Task: estimate the DFT (r2SCAN) result for the (F_O + Hᵢ) complex in anatase TiO₂ (space group I4₁/amd) (charge +2, C1 but nearly Cs symmetry, local vibrational mode: the 2nd highest of 2, a bend or wag of H across its bond to O) (remark: the defect's name may not fit its relaxed structure).
Answer: change in harmonic vibrational frequency on ¹⁸O labelling of one ¹⁶O lying 0.98 Å from the H of the defect -2.6 cm^-1

Task: estimate the DFT (r2SCAN) result for the (V_Ga + Hᵢ) complex in monoclinic Ga₂O₃ (charge -1, at a 4-fold site of Ga, Cs symmetry, local vibrational mode: the highest of 2, mainly a stretch of O-H).
Answer: Δω_harm (H→D at the defect) -973.0 cm^-1, ratio of harmonic wavenumbers before and after replacing the H atom in the defect with deuterium 1.374 and change in harmonic vibrational frequency on ¹⁸O labelling of one ¹⁶O lying 0.97 Å from the H of the defect -11.6 cm^-1

Task: estimate the DFT (r2SCAN) result for the (Fᵢ + Hᵢ) complex in zinc-blende SiGe (an ordered alloy, charge 0, C3v symmetry, local vibrational mode: the 2nd highest of 5, mainly a stretch of Si-F).
Answer: change in harmonic wavenumber when one silicon-28 atom 1.70 Å from the defect's fluorine is replaced by silicon-30 -7.8 cm^-1

Task: estimate the DFT (r2SCAN) result for Hᵢ in beta-Si₃N₄ (space group P6₃/m) (charge -1, Cs symmetry, local vibrational mode: the highest of 3).
Answer: Δω_harm (H→D at the defect) -584.5 cm^-1 and ratio of harmonic wavenumbers before and after replacing the H atom in the defect with deuterium 1.392

Task: estimate the DFT (r2SCAN) result for the (V_Hf + Hᵢ) complex in HfSiO₄ (space group I4₁/amd) (charge -1, C1 symmetry, local vibrational mode: the 2nd highest of 3 found about its light atoms, mainly a stretch of Si-O, in a phonon gap) (remark: its lab check passed, but had no case like this; further local modes may be missing).
Answer: isotopic shift in harmonic frequency when the defect's ¹⁶O is replaced by ¹⁸O -26.1 cm^-1 and change in harmonic wavenumber when one silicon-28 atom 1.71 Å from the defect's oxygen is replaced by silicon-30 -6.6 cm^-1

Task: estimate the DFT (r2SCAN) result for the (Fe_Ga + Hᵢ) complex in wurtzite GaN (space group P6₃mc) (charge 0, Cs symmetry, local vibrational mode: the 4th highest of 4, mostly of atoms other than the defect's H, in a phonon gap) (remark: its lab check passed, but had no case like this).
Answer: Δω_harm (H→D at the defect) -11.0 cm^-1, ratio of harmonic wavenumbers before and after replacing the H atom in the defect with deuterium 1.023 and harmonic wavenumber shift Δν for ¹⁵N-for-¹⁴N substitution at one nitrogen atom 1.03 Å from the defect's hydrogen -12.6 cm^-1

Task: estimate the DFT (r2SCAN) result for a vacancy of In next to interstitial H in zinc-blende InP (space group F-43m) (charge -2, C3v symmetry, local vibrational mode: the highest of 3, mainly a stretch of P-H).
Answer: Δω_harm (H→D at the defect) -664.0 cm^-1 and ratio of harmonic wavenumbers before and after replacing the H atom in the defect with deuterium 1.392

Q: What does DFT (r2SCAN) give for interstitial H in alpha-Al2O3 (space group R-3c) (charge +1, C1 symmetry, local vibrational mode: the 2nd highest of 3, a bend or wag of H across its bond to O)?
A: The Δω_harm (H→D at the defect) is -346.2 cm^-1 and the ratio of harmonic wavenumbers before and after replacing the H atom in the defect with deuterium is 1.365.

Task: estimate the DFT (r2SCAN) result for the (B_Si + V_O) complex in low quartz (SiO₂) (charge 0, C1 symmetry, local vibrational mode: the 4th highest of 4, in a phonon gap) (remark: its lab check passed, but had no case like this; may lie within the host's longitudinal optical band).
Answer: ¹¹B→¹⁰B isotope shift of the harmonic frequency for the defect's B atom 6.7 cm^-1

Q: What does DFT (r2SCAN) give for the (Hᵢ + Oᵢ) complex in 4H-SiC (4H polytype, charge +1, Cs symmetry, local vibrational mode: the 4th highest of 7, a bend or wag of H across its bond to C)?
A: The ¹²C→¹³C isotope shift of the harmonic frequency for one C atom 1.09 Å from the defect's H is -7.1 cm^-1.

Q: What does DFT (r2SCAN) give for the (N_O + Hᵢ) complex in MgO (space group Fm3̄m) (charge 0, C3v symmetry, local vibrational mode: the 2nd highest of 2, a bend or wag of H across its bond to N, 2-fold degenerate)?
A: The Δω_harm (H→D at the defect) is -325.6 cm^-1 and the ratio of harmonic wavenumbers before and after replacing the H atom in the defect with deuterium is 1.372.

Task: estimate the DFT (r2SCAN) result for the (Bi_Si + Cᵢ) complex in diamond cubic Si (space group Fd3̄m) (charge +1, Cs symmetry, local vibrational mode: the 2nd highest of 3, mainly a stretch of Si-C).
Answer: harmonic isotope shift ν(¹³C) − ν(¹²C) for substitution of the defect C atom -27.8 cm^-1 and change in harmonic wavenumber when one silicon-28 atom 1.74 Å from the defect's carbon is replaced by silicon-30 -7.3 cm^-1

Q: What does DFT (r2SCAN) give for the (Si_Hf + V_Zr) complex in HfZrO₄ (space group Pc) (polar orthorhombic phase, Hf and Zr in alternate (001) planes, charge -4, C1 symmetry, local vibrational mode: the 4th highest of 4, mostly of atoms other than the defect's Si) (remark: its lab check passed, but had no case like this; may lie within the host's longitudinal optical band)?
A: The isotopic shift Δν in the harmonic approximation (³⁰Si relative to ²⁸Si at the Si atom of the defect) is -3.1 cm^-1.

Q: What does DFT (r2SCAN) give for the (Hᵢ + Oᵢ) complex in bixbyite In₂O₃ (charge -1, C3 symmetry, local vibrational mode: the 2nd highest of 5, a bend or wag of H across its bond to O, 2-fold degenerate)?
A: The isotopic shift in harmonic frequency when the defect's ¹⁶O is replaced by ¹⁸O is -1.3 cm^-1.

Q: What does DFT (r2SCAN) give for Hf on Zr's site next to interstitial O in monoclinic ZrO2 (space group P21/c) (charge +2, C1 symmetry, local vibrational mode: the only one) (remark: its lab check passed, but had no case like this; may lie within the host's longitudinal optical band)?
A: The isotopic shift in harmonic frequency when the defect's ¹⁶O is replaced by ¹⁸O is -22.9 cm^-1.

Q: What does DFT (r2SCAN) give for the (C_O + Hᵢ) complex in polar orthorhombic HfO₂ (space group Pca2₁) (charge -3, at a 4-fold site of O, C1 symmetry, local vibrational mode: the 2nd highest of 4)?
A: The Δω_harm (H→D at the defect) is -350.4 cm^-1 and the ratio of harmonic wavenumbers before and after replacing the H atom in the defect with deuterium is 1.375.

Q: What does DFT (r2SCAN) give for Hᵢ in cubic CdTe (charge -1, C2v symmetry, local vibrational mode: the highest of 3, an asymmetric Cd-H-Cd stretch)?
A: The Δω_harm (H→D at the defect) is -327.8 cm^-1 and the ratio of harmonic wavenumbers before and after replacing the H atom in the defect with deuterium is 1.411.

Task: estimate the DFT (r2SCAN) result for the (Si_Ga + Hᵢ) complex in zinc-blende GaAs (space group F4̄3m) (charge 0, C3v symmetry, local vibrational mode: the 2nd highest of 3, a bend or wag of H across its bond to Si, 2-fold degenerate).
Answer: Δω_harm (H→D at the defect) -256.8 cm^-1 and ratio of harmonic wavenumbers before and after replacing the H atom in the defect with deuterium 1.404

Q: What does DFT (r2SCAN) give for interstitial C in diamond-cubic Ge (space group Fd-3m) (at the measured lattice, charge +1, C2v symmetry, local vibrational mode: the 2nd highest of 2)?
A: The harmonic isotope shift ν(¹³C) − ν(¹²C) for substitution of the defect C atom is -26.4 cm^-1.

Q: What does DFT (r2SCAN) give for the (N_Se + Hᵢ) complex in cubic ZnSe (charge 0, C3v symmetry, local vibrational mode: the highest of 4, mainly a stretch of N-H)?
A: The Δω_harm (H→D at the defect) is -905.5 cm^-1, the ratio of harmonic wavenumbers before and after replacing the H atom in the defect with deuterium is 1.370 and the harmonic ¹⁴N → ¹⁵N isotope shift for the defect N atom is -7.1 cm^-1.

Q: What does DFT (r2SCAN) give for interstitial H next to interstitial H in wurtzite ZnO (space group P63mc) (charge 0, C3v symmetry, local vibrational mode: the 2nd highest of 3, mainly a rattling of the whole H2 molecule, 2-fold degenerate)?
A: The deuterium isotope shift of the vibrational frequency in the harmonic approximation (both defect H atoms replaced by D) is -252.4 cm^-1 and the harmonic frequency ratio r = ω(H,H)/ω(D,D) for the doubly deuterated defect is 1.366.